Within LDA, the point defect Bi_Hg in tetragonal HgBa2CuO4 [P4/mmm, #123] (site fraction 1/4) (remark: doubtful) is found to have a substitution energy E_sub of 0.15 eV.

Within LDA, In substituting for Sn in TiSn2Se6 [P-3m1] (1 in 8) (remark: doubtful: it includes the strain energy of another functional's geometry) is found to have a substitution energy E_sub of 0.11 eV.

The point defect Ga_Al in tetragonal ruthenium monoaluminide [P4/mmm, #123] (-2.4% biaxial strain in the (001) plane, 1/16 doping) was studied in PET-MAD-S 1.6 (machine-learned potential), where its substitution energy E_sub equals 0.76 eV.

The point defect Ge_Sb (next to 3 Al and 1 Ga) in trigonal Ga2AlAsSb2 [P3m1, #156] (site fraction 1/8) was studied in PBEsol (remark: doubtful), where its substitution energy E_sub equals 0.61 eV.